Within rev-vdW-DF2, a single tin adatom on bare WC(0001) ending in W (remark: the same calculation in r2SCAN+rVV10 missed its lab check on metal adatoms) is found to have an adsorption energy from the free atom (negative if bound) of -4.069 eV.
an individual tungsten adatom on a two-monolayer pseudomorphic ruthenium film on Pt(111) was studied in r2SCAN+rVV10 (remark: this method missed its lab check on metal adatoms; the program warned about an electronic state; the added element's arrangement is assumed), where its adsorption energy from the free atom (negative if bound) equals -6.706 eV.